hydrogen interstitial (H_i) in amorphous In-Zn oxide with In:Zn = 1:5 (150-atom sample no. 4, Fermi level at the conduction band minimum, against ½H2) was studied in DFT (r2SCAN) (remark: a learned potential made the glass; the activation energy is too high, to judge by measurements), where its E_form,min + E_mig (long-range), charge +1 equals -0.20 eV.
The removal of one surface atom as AlF3(g) on F-substituted α-Al2O3(0001) (initially bare, 2.9 O replaced per nm², 2 F per replaced O) (1.37 nm² cell) was studied in r2SCAN+rVV10 (remark: not checked against measurements; an upper bound), where its energy required for removal at the least strongly held site found, any ligands being taken from the surface equals 5.80 eV.